First-principles data

formula	space group	system	experiment	theory	remark	result
HfPdAgIn	F-43m	Si substituting for In, 1 in 8	-	r2SCAN	-	ΔE_sub 0.56 eV
BaAuZnGa2 intermetallic	I-4m2, no. 119	-	-	r2SCAN	-	density of states within about 0.2 eV of the Fermi energy 0.567 states/eV per atom
Y2NiCuC (yttrium nickel copper carbide)	P4/mmm, no. 123	neutral missing Cu atom (VCu), 30-atom cell	-	r2SCAN	-	density of states within about 0.4 eV of the Fermi energy 0.589 states/eV per atom
ordered AlP0.25As0.75(11-20) slab	P3m1, no. 156	7.9 Å film	-	HSE06	-	theoretical E_g (direct) 2.460 eV
ordered Ta0.5Nb0.5C	P4/nmm, no. 129	-	-	PBEsol	-	density of states within about 0.4 eV of the Fermi energy 0.334 states/eV per atom
Ba4In2O (barium indium oxide)	I41/amd, no. 141	Si substitutional on In (SiIn), 1 in 8	-	r2SCAN	-	ΔE_sub 0.64 eV
Ta2W3C5 (tantalum tungsten carbide)	P-6m2, no. 187	-	-	PBEsol	-	formation enthalpy -0.25 eV per atom
RbAg3Te2 (rubidium silver telluride)	C2/m, no. 12	(110) surface, 4.3 Å film	-	PBEsol	-	electron affinity 2.51 eV
SrNi3Si2 (strontium nickel silicide)	P63/mmc, no. 194	neutral missing Sr atom (VSr), 36-atom cell	-	r²SCAN+rVV10	-	density of states within about 0.4 eV of the Fermi energy 0.469 states/eV per atom
Ba2PtNi intermetallic	R3m, no. 160	-	-	PBEsol	-	a 4.320 Å; unit-cell edge length c 24.80 Å; volumetric mass density 6.567 g/cm^3; mean nearest-neighbour (NN) spacing 2.852 Å; minimum nearest-neighbour distance 2.494 Å
Nb3C2 (niobium carbide)	P4/mbm, no. 127	-	-	PET-MAD-S 1.6 (machine-learned potential)	-	V/N 12.2 Å^3/atom
YInSe3 (yttrium indium selenide)	R3m, no. 160	As substitutional on Se (AsSe) (next to 1 In), 1 in 21	-	HSE06+D3(BJ)	doubtful: it includes the strain energy of another functional's geometry	ΔE_sub 2.86 eV
Hf3ZrS2Se6	-	neutral Se vacancy (site 6 of 6) in a sheet, 36-atom cell	-	HSE06	-	theoretical maximum gap around the Fermi energy 1.589 eV
Cs2AgNbS4 (cesium silver niobium sulfide)	Fddd, no. 70	(010) surface, 17.6 Å film	-	LDA	-	theoretical band gap 1.60 eV
V3Ru4Zn intermetallic	R-3m, no. 166	(11-20) surface, 10.5 Å film	-	HSE06	-	theoretical band gap 0.00 eV
ZnAs2	P21/c	(001) surface, 3.9 Å film	bulk ZnAs2 (P21/c): band gap 0.9 eV (298 K)	PBEsol	-	theoretical band gap 0.68 eV
SrMgTiPt2 intermetallic	I-4m2, no. 119	-	-	SevenNet-l3i5 (machine-learned potential)	-	formation enthalpy -0.78 eV per atom
MnO2	I4/m	(110) surface, 6.9 Å film	-	PBEsol	not the ground state	net spin moment 1.00 Bohr magnetons per atom
YNiGa2 intermetallic	Cmcm, no. 63	(001) surface, 9.9 Å film	-	SOGGA	-	theoretical band gap 0.00 eV
CaYAgCu intermetallic	F-43m, no. 216	neutral Ag antisite on the Ca site (AgCa), 32-atom cell, from the pure elements	-	mBEEF	doubtful: it includes the strain energy of another functional's geometry	formation energy 0.56 eV
TiVO3 (titanium vanadium oxide)	R32, no. 155	neutral Ti antisite on the vanadium site (Ti_V), 40-atom cell	-	PBEsol	-	net μ_spin per cell 1 Bohr magnetons; maximum spin magnetic moment on a single atom 1.413 Bohr magnetons
La2Cu2O5 (lanthanum copper oxide)	Pbam, no. 55	Hf substitutional on Cu (HfCu), 1 in 8	-	HSE06	-	density of states within about 0.4 eV of the Fermi energy 0.162 states/eV per atom
fcc Co(111) slab	-	6.0 Å film	-	LDA	-	density of states within about 0.2 eV of the Fermi energy 1.311 states/eV per atom; spin polarisation near the Fermi level -75.38 %; maximum spin magnetic moment on a single atom 1.688 Bohr magnetons; E_MCA (positive: easy axis, negative: easy plane) 0.160 meV per atom; magnetocrystalline anisotropy energy per unit film area (positive for an easy axis) 1.516 mJ/m²; orbital magnetic moment μ_L of the most magnetic species 0.057 Bohr magnetons
NaRuO3	C2/m	-	-	PBEsol	-	formation enthalpy -1.26 eV per atom